Calculated properties

compound	symmetry	case	method	surface energy [J/m²]
Li4Zn2GaNbS8	P-42m	(111) surface	DFT (r2SCAN)	0.33
(101) orthorhombic Sn₃Ni₂Mn₂ surface	Pnma	-	DFT (r2SCAN)	1.11